{"compound": "Ga3BN3P", "space_group": "#8", "method": "HSE06 hybrid DFT", "remark": "doubtful", "calculated band gap [eV]": 0.51}
{"compound": "Pb2CuO2Cl2", "space_group": "#139", "method": "DFT (PBEsol)", "remark": "doubtful: it includes the strain energy of another functional's geometry", "formation energy per atom [eV/atom]": -1.00}
{"compound": "Hg3CdSe2Te2", "space_group": "R3m", "method": "Stillinger-Weber (force field)", "arithmetic mean of the Voigt and Reuss shear moduli [GPa]": 18.09, "Young's modulus (Voigt–Reuss–Hill average) [GPa]": 48.05, "c11 [GPa]": 72.41, "c12 [GPa]": 34.19, "c13 [GPa]": 32.50, "c33 [GPa]": 76.76}
{"compound": "PtTe2", "space_group": "#14", "method": "rev-vdW-DF2", "K_0 [GPa]": 73}
{"compound": "Ti5WRu4", "space_group": "P4/mmm", "system": "on the lattice of V5WRu4", "method": "r2SCAN meta-GGA", "⟨d_NN⟩ [Å]": 2.592, "average nearest-neighbor distance at the 8-coordinate Ti site [Å]": 2.601}
{"compound": "NbOI2", "space_group": "#12", "system": "constrained to the NbOBr2 lattice", "method": "HSE06+D3", "calculated min. direct gap [eV]": 1.585}
{"compound": "Li2Ba7Cd2P12O40", "space_group": "P-1", "method": "DFT (PBEsol)", "lowest zone-center optical phonon frequency (negative if imaginary) [cm^-1]": 41.09, "ε_∞ (isotropic average)": 2.882, "n_avg (long-wavelength limit, mean over directions)": 1.698}
{"compound": "FePd6Sb", "space_group": "#123", "method": "DFT (PBEsol)", "average volume per atom [Å3/atom]": 15.0}
{"compound": "GaSCl", "space_group": "P3m1", "method": "r2SCAN+D3(BJ)", "total-energy difference E − E_R3m [meV atom⁻¹]": 0.77}
{"compound": "Mn4Co3Fe", "space_group": "#123", "method": "DFT (PBEsol)", "crystal density [g/cc]": 8.559, "⟨d_NN⟩ [Å]": 2.421, "a [Å]": 2.797, "cell length c [Å]": 11.22, "average nearest-neighbor distance at the 8-coordinate Fe site [Å]": 2.410}
{"compound": "Pt3CuGe6", "space_group": "#166", "system": "+1% [0001] uniaxial strain", "method": "MACE-MPA-0 (machine-learned potential)", "average volume per atom [Å3/atom]": 18.1}
{"compound": "Mg2AsSb3", "space_group": "#36", "method": "r2SCAN meta-GGA", "crystal density [g/cc]": 4.157, "⟨d_NN⟩ [Å]": 2.692, "a [Å]": 13.72, "unit-cell parameter b [Å]": 7.749, "cell length c [Å]": 7.345, "average nearest-neighbor distance at the 4-coordinate As site [Å]": 2.659}
{"compound": "RhGe2", "space_group": "#225", "method": "r2SCAN meta-GGA", "formation energy per atom [eV/atom]": -0.29}
{"compound": "Ga2AlAs3", "space_group": "#8", "method": "HSE06@PBE", "calculated band gap [eV]": 1.52}
{"compound": "Ni3GeS4", "space_group": "Amm2", "method": "PET-OMat-S (machine-learned potential)", "energy relative to the I-42m ordering [meV atom⁻¹]": 23.75}
{"compound": "LiScHf2O6", "space_group": "R3", "method": "DFT (PBEsol)", "crystal density [g/cc]": 7.219, "⟨d_NN⟩ [Å]": 2.039, "a [Å]": 5.318, "cell length c [Å]": 14.22, "average nearest-neighbor distance at the 6-coordinate Hf site [Å]": 2.081}
{"compound": "SbNO", "space_group": "#24", "method": "HLE17", "hole eff. mass (directional harmonic avg.) [m0]": 5.000}
{"compound": "Zn6SSe2Te3", "space_group": "#6", "method": "r2SCAN meta-GGA", "calculated band gap [eV]": 1.50}
{"compound": "FeRh2S4", "space_group": "#2", "method": "HSE06 hybrid DFT", "remark": "doubtful: the run may have ended in a false, metastable or unconverged electronic or spin state", "formation energy per atom [eV/atom]": -0.59}
{"compound": "MnIrZn4", "space_group": "#71", "method": "r2SCAN meta-GGA", "remark": "not the ground state", "K_0 [GPa]": 147}
{"compound": "Hf2Co3Si4", "space_group": "#164", "method": "DFT (PBEsol)", "formation energy per atom [eV/atom]": -0.46}
{"compound": "Ta3B4", "space_group": "#71", "method": "r2SCAN+rVV10", "DOS within ~0.2 eV of E_F [states/eV per atom]": 0.250}
{"compound": "Mg2CoCuO6", "space_group": "R3", "method": "HSE06 hybrid DFT", "magnetic moment [μB per atom]": 0.40}
{"compound": "BaSrZr2O6", "space_group": "#25", "method": "DFT (PBEsol)", "average volume per atom [Å3/atom]": 14.4}